Simulation summary

With r²SCAN+rVV10, we obtain for Li2AuCl3 (R-3m) a lowest optical phonon frequency at Γ of 62 1/cm and a highest Γ-point phonon frequency without LO–TO splitting of 408 1/cm.
Calculations on Fe2P-type barium iodide with r²SCAN+rVV10 yield a lowest optical phonon frequency at Γ of 37 1/cm and a highest Γ-point phonon frequency without LO–TO splitting of 112 1/cm.
With r²SCAN+rVV10, we obtain for Cs₂MgRu(CN)₆ (Fm3̄m) a lowest optical phonon frequency at Γ of -31 1/cm and a maximum zone-center phonon frequency with LO-TO splitting of 2218 1/cm.
With r²SCAN+D4, we obtain for gallium tribromide (I222) a lowest optical phonon frequency at Γ of 20 1/cm and a maximum zone-center phonon frequency with LO-TO splitting of 355 1/cm.
With r²SCAN+rVV10, we obtain for lithium boron nitride (C2/m) a lowest optical phonon frequency at Γ of 88 1/cm and a maximum zone-center phonon frequency with LO-TO splitting of 1838 1/cm.
With r²SCAN+rVV10, we obtain for cesium magnesium hexacyanoferrate(II) (Fm3̄m) a lowest optical phonon frequency at Γ of 31 1/cm and a maximum zone-center phonon frequency with LO-TO splitting of 2204 1/cm.
Calculations on SrCaCu₄S₄ (P3̄m1) with r²SCAN+rVV10 yield a lowest optical phonon frequency at Γ of 32 1/cm and a maximum zone-center phonon frequency with LO-TO splitting of 345 1/cm.
Calculations on NaIn₅Se₅S₃ (R3m) with r²SCAN+rVV10 yield a lowest optical phonon frequency at Γ of 35 1/cm and a highest Γ-point phonon frequency without LO–TO splitting of 341 1/cm.
Calculations on Cs₂Ca₂BrCl₅ (I422) with r²SCAN+rVV10 yield a lowest optical phonon frequency at Γ of 33 1/cm and a highest Γ-point phonon frequency without LO–TO splitting of 275 1/cm.
Calculations on CsAlAs₂S₅ (C2) with r²SCAN+rVV10 yield a lowest optical phonon frequency at Γ of 36 1/cm and a highest Γ-point phonon frequency without LO–TO splitting of 460 1/cm.
Calculations on LiV₂S₄ (C2/m) with r2SCAN meta-GGA yield a lowest optical phonon frequency at Γ of 152 1/cm and a highest Γ-point phonon frequency without LO–TO splitting of 415 1/cm.
Calculations on HgNiS₂ (C2/m) with r²SCAN+rVV10 yield a lowest optical phonon frequency at Γ of 66 1/cm and a highest Γ-point phonon frequency without LO–TO splitting of 364 1/cm.
With r²SCAN+rVV10, we obtain for (C₂H₈N)₂(Br₂)Br₂ (C2/m) a lowest optical phonon frequency at Γ of 44 1/cm and a maximum zone-center phonon frequency with LO-TO splitting of 3179 1/cm.
Calculations on potassium hexachloroniobate(V) (I4̄) with r²SCAN+rVV10 yield a lowest optical phonon frequency at Γ of 30 1/cm and a highest Γ-point phonon frequency without LO–TO splitting of 368 1/cm.
Calculations on CuC₄N₃ (C2/c) with r²SCAN+rVV10 yield a lowest optical phonon frequency at Γ of -76 1/cm and a maximum zone-center phonon frequency with LO-TO splitting of 2294 1/cm.
Calculations on AgAl2Cl7 (Cc) with r²SCAN+rVV10 yield a lowest optical phonon frequency at Γ of 27 1/cm and a highest Γ-point phonon frequency without LO–TO splitting of 563 1/cm.